Within HSE06 hybrid DFT, a Si dangling bond (backed by three Si) near the interface of HfO2/SiO2 on Si(001) (model 2) (0.6 Å into the Si from interface 1, the upper (001) face of Si against SiO2, total charge 0, reaction: Si• + H2 → Si-H + H) (remark: one path at one site in one model; the products have a lower arrangement; this method missed its lab check) is found to have a final-state energy relative to the isolated neutral dangling bond and gas-phase H₂ of 1.09 eV.